Relaxed structures from a DFT study of Al on Si's site at the perfect screw dislocation in SiC (F-43m)

They can include metastable forms and reference structures, such as a clean host or a free molecule. Learned potentials proposed many of the starting structures, and made any amorphous part.

The defect in the dipole's cell (AlC288Si287, charge +1), relaxed in r2SCAN:
576
Lattice="16.3671 -15.1168 1.5399 15.8743 15.1168 -1.5401 0 0 12.3218" pbc="T T T"
Si 23.154 7.875 -0.756
C 10.64 7.188 -0.561
C 21.36 7.279 -0.598
Si 10.642 5.304 -0.511
Si 12.421 7.831 -0.46
Si 19.551 10.428 -0.465
C 14.234 4.71 -0.376
C 19.578 4.767 -0.44
Si 16.006 5.361 -0.374
C 15.999 7.247 -0.409
Si 17.777 7.896 -0.442
C 12.418 9.717 -0.433
C 17.77 9.782 -0.402
Si 14.192 10.367 -0.366
Si 14.259 2.824 -0.264
C 14.173 12.253 -0.257
Si 15.937 12.911 -0.227
Si 12.617 0.28 -0.028
Si 17.872 0.343 -0.019
Si 31.348 0.308 0.013
C 15.883 14.797 -0.033
C 10.924 -0.391 0.055
C 21.372 -0.308 0.055
Si 4.425 0.37 0.066
C 19.773 -2.817 0.332
Si 10.877 -2.279 0.3
C 4.375 2.249 0.298
Si 27.697 2.785 0.305
Si 21.547 -2.163 0.395
C 25.908 2.119 0.381
C 9.129 -2.989 0.524
Si 6.148 2.868 0.507
Si 9.096 -4.816 0.599
C 6.143 4.755 0.588
C 23.397 -5.344 0.68
Si 24.066 5.346 0.675
C 24.065 7.23 0.729
C 7.285 -5.361 0.836
Si 7.937 5.338 0.822
C 7.942 7.229 0.78
Si 25.184 -4.749 0.916
Si 22.247 2.909 0.932
C 22.261 4.773 0.908
Si 9.736 7.825 0.934
C 25.16 -2.819 0.996
Si 20.461 7.91 0.98
C 20.46 9.798 1.029
Si 5.423 -2.135 1.141
C 8.272 -0.462 1.123
C 9.805 2.144 1.081
C 11.551 4.684 1.073
Si 13.329 5.328 1.138
Si 18.678 5.39 1.109
C 13.321 7.215 1.098
C 18.678 7.274 1.081
Si 15.098 7.863 1.131
Si 11.518 10.342 1.092
C 3.651 -2.798 1.197
Si 26.953 -2.252 1.212
C 20.488 2.259 1.217
Si 11.574 2.796 1.185
C 16.906 4.739 1.176
C 15.089 9.749 1.166
Si 16.865 10.4 1.165
C 15.162 2.195 1.315
Si 16.922 2.854 1.289
C 16.838 12.285 1.278
C 26.844 -0.373 1.447
Si 1.756 0.34 1.545
Si 9.948 0.266 1.468
Si 15.222 0.309 1.525
Si 28.659 0.282 1.536
Si 20.49 0.383 1.487
C 13.473 -0.35 1.567
C 5.32 -0.256 1.575
C 18.762 -0.289 1.575
C 15.413 -12.921 1.742
Si 17.18 -12.265 1.768
C 17.085 -2.832 1.782
Si 13.518 -2.236 1.755
Si 18.85 -2.179 1.803
C 28.601 2.163 1.797
Si 3.476 2.875 1.841
C 17.155 -10.379 1.877
Si 13.579 -9.791 1.91
Si 18.931 -9.734 1.943
Si 15.346 -7.257 1.921
C 15.336 -5.369 1.888
Si 17.11 -4.721 1.89
C 11.755 -2.888 1.856
C 11.795 -10.44 1.969
C 13.567 -7.904 1.952
C 18.925 -7.846 1.972
C 20.703 -5.319 2.03
Si 11.764 -4.772 1.958
Si 8.182 -2.249 2.01
Si 25.012 2.78 2.047
Si 9.986 -7.284 2.114
Si 20.707 -7.212 2.073
C 9.985 -5.407 2.119
C 22.495 -2.789 2.08
Si 6.999 0.445 2.107
C 7.054 2.309 2.1
C 24.976 4.672 2.14
Si 22.493 -4.704 2.161
Si 23.156 7.878 2.322
Si 6.378 -4.694 2.439
C 23.19 2.217 2.392
C 8.858 4.697 2.435
C 26.104 -5.409 2.472
C 6.386 -2.794 2.536
Si 8.859 2.804 2.5
Si 21.357 5.392 2.479
C 10.636 7.206 2.519
C 21.363 7.272 2.484
Si 24.29 -2.277 2.584
C 19.578 4.764 2.642
Si 10.644 5.315 2.568
Si 12.419 7.837 2.62
Si 17.774 7.893 2.638
C 12.412 9.725 2.647
Si 19.548 10.421 2.614
C 27.873 -2.887 2.735
C 14.229 4.704 2.704
Si 16.003 5.358 2.707
C 15.997 7.243 2.671
C 17.768 9.778 2.678
Si 14.189 10.37 2.714
Si 2.73 -2.174 2.802
Si 29.641 -2.235 2.838
C 12.48 2.16 2.789
Si 14.251 2.816 2.817
Si 19.579 2.886 2.752
C 14.165 12.258 2.823
C 17.823 2.228 2.852
Si 15.933 12.913 2.855
C 29.594 -0.349 3.026
Si 23.012 0.517 2.959
C 15.87 14.799 3.049
C 10.732 -0.376 3.139
C 2.633 -0.292 3.053
C 16.123 -0.321 3.095
C 21.403 -0.266 3.118
Si 12.533 0.279 3.054
Si 17.862 0.341 3.065
Si 26.082 0.273 3.123
Si 31.35 0.309 3.073
Si 4.368 0.36 3.139
C 18.077 -12.89 3.287
Si 14.506 -12.299 3.314
C 14.418 -2.866 3.312
Si 16.178 -2.208 3.285
C 14.478 -10.412 3.427
Si 16.256 -9.762 3.426
Si 14.437 -4.752 3.419
C 19.766 -2.803 3.415
Si 10.834 -2.252 3.38
C 4.373 2.25 3.379
Si 27.705 2.799 3.402
C 19.828 -10.358 3.491
C 16.244 -7.874 3.462
Si 12.669 -7.286 3.51
Si 18.023 -7.229 3.495
C 12.664 -5.402 3.484
C 18.013 -5.339 3.458
Si 19.792 -4.7 3.525
Si 21.537 -2.172 3.501
C 24.403 -0.468 3.507
C 25.926 2.143 3.495
Si 10.896 -9.812 3.555
Si 21.608 -9.729 3.633
C 10.887 -7.931 3.609
C 21.607 -7.846 3.645
C 9.046 -2.821 3.6
Si 6.137 2.922 3.597
Si 9.065 -4.743 3.676
C 6.139 4.783 3.676
Si 23.399 -7.252 3.806
C 23.403 -5.364 3.761
Si 24.068 5.332 3.753
C 24.062 7.219 3.803
C 7.279 -5.348 3.917
Si 7.941 5.343 3.905
C 7.943 7.231 3.863
Si 25.216 -4.826 3.993
C 22.269 4.736 3.977
Si 9.737 7.825 4.032
C 25.245 -2.991 4.07
Si 22.223 2.873 4.103
Si 20.456 7.906 4.057
C 20.453 9.789 4.11
Si 5.425 -2.158 4.219
C 9.785 2.116 4.183
C 11.545 4.674 4.153
Si 13.325 5.324 4.218
Si 18.675 5.388 4.19
C 13.319 7.212 4.176
C 18.674 7.271 4.161
Si 15.097 7.862 4.21
C 15.09 9.749 4.244
Si 11.519 10.338 4.185
Si 16.866 10.401 4.244
C 3.651 -2.809 4.275
Si 27.003 -2.283 4.292
C 20.47 2.245 4.306
Si 11.564 2.781 4.272
C 16.904 4.738 4.257
C 15.16 2.194 4.393
Si 16.921 2.854 4.369
C 16.842 12.288 4.355
C 27.044 -0.391 4.535
C 13.47 -0.354 4.616
C 5.262 -0.291 4.631
C 18.755 -0.293 4.647
Si 1.753 0.341 4.635
Si 15.216 0.307 4.588
Si 28.745 0.279 4.62
Si 6.981 0.417 4.623
Si 20.486 0.368 4.606
Si 9.901 0.241 4.726
C 15.411 -12.922 4.819
Si 17.179 -12.267 4.847
Si 13.512 -2.24 4.824
C 11.749 -2.896 4.913
C 17.081 -2.834 4.866
Si 18.842 -2.18 4.891
C 28.621 2.163 4.879
Si 3.475 2.875 4.924
C 17.154 -10.381 4.957
Si 13.58 -9.789 4.993
Si 18.93 -9.737 5.023
C 13.567 -7.903 5.035
Si 15.346 -7.256 5.003
C 15.334 -5.37 4.97
Si 11.761 -4.779 5.027
Si 17.108 -4.722 4.973
C 11.798 -10.434 5.056
C 18.922 -7.851 5.052
C 20.698 -5.332 5.108
C 22.485 -2.83 5.139
Si 9.983 -7.292 5.176
Si 20.705 -7.22 5.151
C 9.98 -5.412 5.167
Si 22.486 -4.724 5.236
C 24.395 -0.496 5.188
C 7.043 2.239 5.158
Si 24.971 2.802 5.16
C 24.97 4.69 5.23
Si 8.175 -2.301 5.267
Si 23.154 7.868 5.402
Si 6.367 -4.71 5.527
Si 24.298 -2.327 5.502
C 8.849 4.689 5.515
C 26.104 -5.409 5.583
C 6.368 -2.823 5.638
C 8.265 -0.472 5.61
C 23.163 2.216 5.564
Si 8.839 2.796 5.578
Si 10.642 5.303 5.649
Si 21.353 5.393 5.563
C 10.641 7.187 5.598
C 21.361 7.268 5.554
C 19.576 4.762 5.721
Si 12.421 7.83 5.701
Si 17.775 7.896 5.718
C 12.419 9.716 5.727
Si 19.549 10.429 5.693
C 27.874 -2.894 5.838
Si 19.574 2.885 5.844
C 14.233 4.71 5.785
Si 16.005 5.361 5.788
C 15.998 7.247 5.751
C 17.769 9.783 5.759
Si 14.193 10.366 5.795
Si 2.735 -2.168 5.881
Si 29.641 -2.239 5.93
C 12.498 2.164 5.871
C 17.818 2.226 5.934
Si 14.258 2.824 5.898
C 14.176 12.252 5.903
Si 15.94 12.912 5.933
Si 26.043 0.245 6.033
C 29.599 -0.353 6.136
C 2.663 -0.284 6.136
Si 12.616 0.279 6.133
Si 17.855 0.34 6.145
C 15.887 14.797 6.125
C 10.923 -0.393 6.216
C 16.107 -0.32 6.175
C 21.377 -0.294 6.166
Si 31.35 0.308 6.171
Si 4.425 0.37 6.226
Si 23.103 0.402 6.169
C 18.075 -12.89 6.368
Si 14.513 -12.294 6.396
C 14.408 -2.862 6.392
Si 16.171 -2.208 6.366
C 14.482 -10.409 6.507
Si 16.258 -9.76 6.506
C 16.245 -7.874 6.542
C 18.013 -5.342 6.538
Si 14.432 -4.749 6.5
C 19.767 -2.813 6.492
Si 10.876 -2.281 6.461
C 4.375 2.249 6.458
Si 27.694 2.785 6.475
C 19.828 -10.356 6.572
Si 10.891 -9.803 6.64
Si 12.665 -7.281 6.591
Si 18.024 -7.23 6.576
C 12.656 -5.395 6.565
Si 19.792 -4.704 6.605
Si 21.54 -2.17 6.561
C 25.907 2.117 6.558
Si 21.607 -9.721 6.724
C 10.879 -7.914 6.69
C 21.608 -7.839 6.73
C 9.128 -2.992 6.684
Si 6.148 2.868 6.667
C 6.143 4.754 6.749
C 23.402 -5.349 6.842
Si 9.095 -4.819 6.759
Si 24.064 5.351 6.842
Si 23.402 -7.244 6.889
C 7.942 7.227 6.941
C 24.064 7.233 6.889
C 7.284 -5.366 6.994
Si 7.937 5.337 6.984
Si 25.191 -4.756 7.079
Si 22.247 2.925 7.146
C 22.26 4.781 7.062
Si 9.738 7.822 7.095
Si 20.459 7.913 7.135
C 25.175 -2.832 7.155
C 9.805 2.144 7.242
C 11.551 4.684 7.235
C 18.677 7.275 7.24
C 20.46 9.8 7.185
Si 5.423 -2.135 7.301
C 8.272 -0.462 7.284
Si 11.574 2.796 7.346
C 16.905 4.74 7.337
Si 13.328 5.328 7.3
Si 18.677 5.391 7.271
C 13.32 7.215 7.259
Si 15.098 7.863 7.293
C 15.089 9.75 7.327
Si 11.52 10.341 7.253
Si 16.864 10.4 7.326
C 3.65 -2.797 7.356
Si 26.965 -2.255 7.371
C 20.487 2.254 7.381
C 16.837 12.286 7.439
C 15.16 2.195 7.477
Si 16.92 2.855 7.453
C 26.872 -0.375 7.605
Si 9.948 0.266 7.629
C 13.472 -0.35 7.73
C 5.32 -0.256 7.735
C 18.756 -0.292 7.726
Si 1.758 0.341 7.704
Si 15.22 0.309 7.689
Si 28.673 0.282 7.695
Si 20.486 0.368 7.654
C 15.413 -12.922 7.902
Si 17.18 -12.265 7.929
C 17.083 -2.833 7.943
Si 13.517 -2.236 7.917
C 17.155 -10.379 8.038
C 15.335 -5.37 8.048
C 11.754 -2.888 8.017
Si 18.847 -2.18 7.966
C 28.607 2.163 7.959
Si 3.477 2.876 8.001
C 11.793 -10.441 8.133
Si 13.578 -9.792 8.072
Si 18.931 -9.734 8.103
C 13.566 -7.905 8.113
C 18.925 -7.846 8.133
Si 15.346 -7.257 8.082
Si 11.764 -4.772 8.12
Si 17.109 -4.721 8.052
Si 20.708 -7.211 8.233
C 20.706 -5.318 8.189
C 22.509 -2.792 8.231
Si 8.182 -2.249 8.17
Si 24.987 2.814 8.241
Si 9.985 -7.284 8.276
C 9.985 -5.407 8.28
Si 22.498 -4.702 8.321
Si 6.999 0.444 8.268
C 7.054 2.308 8.261
C 24.982 4.702 8.308
Si 23.156 7.888 8.483
C 26.109 -5.417 8.633
Si 6.378 -4.693 8.598
Si 23.14 0.448 8.647
C 23.177 2.314 8.628
C 8.858 4.697 8.597
Si 21.354 5.416 8.642
C 21.36 7.29 8.638
C 6.387 -2.793 8.696
Si 24.316 -2.266 8.74
Si 8.859 2.804 8.661
Si 10.644 5.315 8.73
C 10.636 7.205 8.682
C 19.579 4.769 8.8
C 15.998 7.244 8.832
Si 12.419 7.837 8.782
Si 17.775 7.894 8.799
C 12.411 9.725 8.809
C 17.769 9.779 8.839
Si 19.549 10.422 8.775
C 27.88 -2.89 8.894
Si 19.584 2.888 8.917
C 14.229 4.705 8.866
Si 16.003 5.358 8.869
Si 14.188 10.371 8.876
Si 2.73 -2.174 8.963
Si 29.646 -2.235 8.998
C 12.48 2.161 8.951
C 17.826 2.23 9.012
Si 14.251 2.817 8.98
C 14.164 12.258 8.986
Si 15.932 12.914 9.017
C 2.632 -0.291 9.213
C 29.609 -0.349 9.182
C 21.464 -0.247 9.233
Si 12.533 0.28 9.217
Si 17.869 0.344 9.224
Si 31.358 0.31 9.232
C 15.87 14.799 9.213
C 10.732 -0.375 9.301
C 16.129 -0.319 9.257
Si 26.102 0.274 9.269
Si 4.368 0.36 9.3
C 18.079 -12.89 9.447
Si 16.182 -2.207 9.447
Si 14.508 -12.298 9.475
C 14.421 -2.864 9.473
Si 10.835 -2.25 9.541
C 4.373 2.251 9.54
C 14.48 -10.41 9.587
Si 16.257 -9.76 9.587
C 16.246 -7.872 9.623
C 12.666 -5.398 9.645
C 18.016 -5.336 9.618
Si 14.439 -4.749 9.58
C 19.774 -2.798 9.569
Si 21.549 -2.146 9.635
C 24.438 -0.476 9.601
Si 27.707 2.803 9.562
C 19.828 -10.357 9.651
Si 10.898 -9.801 9.72
Si 12.672 -7.281 9.671
Si 18.025 -7.227 9.656
Si 19.797 -4.695 9.684
C 25.934 2.153 9.657
Si 21.608 -9.728 9.794
C 10.891 -7.922 9.771
C 21.607 -7.846 9.806
Si 9.066 -4.739 9.837
C 9.047 -2.818 9.761
Si 6.137 2.923 9.758
C 6.138 4.784 9.836
C 23.404 -5.364 9.921
Si 24.063 5.36 9.918
Si 23.398 -7.251 9.966
C 7.942 7.233 10.024
C 24.065 7.242 9.965
C 7.28 -5.341 10.076
C 22.256 4.797 10.135
Si 7.94 5.344 10.066
Si 25.218 -4.83 10.152
C 25.254 -3.007 10.224
Si 22.258 2.934 10.2
Si 9.737 7.826 10.195
Si 20.457 7.911 10.221
C 9.785 2.117 10.344
C 11.545 4.675 10.315
C 13.319 7.213 10.338
C 18.676 7.273 10.322
C 20.454 9.793 10.271
Si 11.515 10.34 10.347
C 3.651 -2.809 10.435
Si 27.003 -2.281 10.447
Si 5.425 -2.157 10.38
Si 11.564 2.782 10.434
C 16.906 4.739 10.418
Si 13.326 5.324 10.38
Si 18.678 5.39 10.35
Si 15.098 7.863 10.372
C 15.09 9.75 10.405
Si 16.866 10.401 10.405
C 20.492 2.265 10.458
Si 16.923 2.854 10.53
C 16.841 12.288 10.517
C 15.162 2.196 10.554
C 27.077 -0.386 10.678
Si 15.222 0.309 10.75
Si 20.52 0.384 10.717
C 13.474 -0.352 10.777
C 5.261 -0.291 10.792
C 18.782 -0.287 10.802
Si 1.753 0.341 10.797
Si 28.762 0.284 10.774
Si 6.981 0.418 10.785
Si 9.901 0.242 10.887
C 15.415 -12.921 10.979
Si 17.181 -12.266 11.007
C 17.09 -2.829 11.026
Si 13.515 -2.237 10.985
Si 18.857 -2.177 11.049
C 28.629 2.167 11.036
C 17.156 -10.379 11.117
C 15.338 -5.366 11.131
Si 17.113 -4.719 11.134
C 11.752 -2.892 11.074
Si 3.476 2.876 11.085
C 11.804 -10.427 11.216
Si 13.583 -9.785 11.154
Si 18.932 -9.735 11.183
C 13.571 -7.899 11.196
C 18.924 -7.849 11.213
Si 15.349 -7.253 11.163
Si 11.764 -4.773 11.188
Si 9.986 -7.28 11.338
Si 20.706 -7.217 11.311
C 9.984 -5.403 11.328
C 20.7 -5.329 11.267
C 22.49 -2.82 11.292
C 24.477 -0.516 11.273
C 7.043 2.24 11.319
Si 24.974 2.834 11.306
Si 22.487 -4.714 11.391
Si 8.176 -2.299 11.428
C 24.986 4.718 11.384
Si 24.305 -2.309 11.639
C 26.102 -5.41 11.747
Si 6.368 -4.706 11.689
C 23.175 2.373 11.674
Si 8.839 2.796 11.739
C 8.849 4.69 11.676
Si 21.357 5.404 11.722
C 6.368 -2.82 11.799
C 8.265 -0.47 11.771
Al 23.012 0.488 11.846
C 27.868 -2.891 12.001
Si 2.735 -2.168 12.043
C 12.498 2.165 12.032
Si 19.582 2.888 11.991
Si 29.636 -2.237 12.093
C 17.825 2.228 12.092
Si 26.046 0.24 12.156
C 29.596 -0.351 12.301
C 2.662 -0.285 12.298
C 16.119 -0.318 12.335
C 18.076 -12.89 12.53
Si 16.177 -2.205 12.526
Si 14.518 -12.291 12.556
C 14.413 -2.858 12.553
C 14.485 -10.407 12.668
C 19.828 -10.355 12.733
Si 16.26 -9.759 12.667
C 16.247 -7.873 12.703
Si 18.025 -7.229 12.736
C 12.66 -5.39 12.726
C 18.015 -5.342 12.699
Si 14.436 -4.746 12.66
Si 10.897 -9.788 12.797
Si 12.67 -7.274 12.752
Si 19.793 -4.703 12.764
Si 21.607 -9.72 12.884
C 10.887 -7.903 12.85
C 21.607 -7.837 12.89
Si 23.401 -7.241 13.049
